Simulation summary

Sr₂Ag₃In₆ [P6̄2m] by r2SCAN meta-GGA -> unscreened free-electron (Drude) plasma energy 3.53 eV, smallest eigenvalue of the unscreened plasma frequency tensor 2.81 eV, lowest volume plasmon energy E_p 10.70 eV, negative of the ratio of the real to the imaginary part of the permittivity at 633 nm 0.36, solar absorptance of an opaque sample 35 %, visible light transmittance of a 10 nm film 24 %
ScZr₂Al [Cmcm] by r2SCAN meta-GGA -> unscreened free-electron (Drude) plasma energy 2.69 eV, smallest eigenvalue of the unscreened plasma frequency tensor 2.33 eV, lowest volume plasmon energy E_p 15.06 eV, solar absorptance of an opaque sample 41 %, visible light transmittance of a 10 nm film 21 %, width of the hyperbolic region 0.00 eV
Ca2Mg5P3N2 [I4/mmm] by r2SCAN meta-GGA -> unscreened free-electron (Drude) plasma energy 2.11 eV, smallest eigenvalue of the unscreened plasma frequency tensor 1.46 eV, lowest volume plasmon energy E_p 14.79 eV, solar absorptance of an opaque sample 74 %, visible light transmittance of a 10 nm film 86 %, width of the hyperbolic region 0.00 eV
CaLaNi₆Pd₂B₂ [P6/mmm] by r2SCAN meta-GGA -> unscreened free-electron (Drude) plasma energy 3.67 eV, smallest eigenvalue of the unscreened plasma frequency tensor 3.19 eV, lowest volume plasmon energy E_p 8.27 eV, solar absorptance of an opaque sample 42 %, visible light transmittance of a 10 nm film 26 %, width of the hyperbolic region 0.00 eV
BaPdGe2 [Pmmn] by r2SCAN meta-GGA -> unscreened free-electron (Drude) plasma energy 3.95 eV, smallest eigenvalue of the unscreened plasma frequency tensor 1.24 eV, lowest volume plasmon energy E_p 12.20 eV, solar absorptance of an opaque sample 53 %, visible light transmittance of a 10 nm film 37 %, width of the hyperbolic region 0.60 eV
Rb3Y2ThS6 [C2/m] by r²SCAN+rVV10 -> unscreened free-electron (Drude) plasma energy 2.13 eV, smallest eigenvalue of the unscreened plasma frequency tensor 1.77 eV, lowest volume plasmon energy E_p 0.94 eV, transparency bandwidth above the plasmon resonance 0.16 eV, solar absorptance of an opaque sample 82 %, visible light transmittance of a 10 nm film 94 %
Pd₅Zn₄In [P4/mmm] by r2SCAN meta-GGA -> unscreened free-electron (Drude) plasma energy 6.50 eV, smallest eigenvalue of the unscreened plasma frequency tensor 5.94 eV, lowest volume plasmon energy E_p 11.94 eV, negative of the ratio of the real to the imaginary part of the permittivity at 633 nm 1.2, solar absorptance of an opaque sample 29 %, visible light transmittance of a 10 nm film 48 %
HfCuAs₂ [P4/nmm] by r2SCAN meta-GGA -> unscreened free-electron (Drude) plasma energy 4.70 eV, smallest eigenvalue of the unscreened plasma frequency tensor 2.52 eV, lowest volume plasmon energy E_p 18.61 eV, solar absorptance of an opaque sample 45 %, visible light transmittance of a 10 nm film 23 %, width of the hyperbolic region 0.00 eV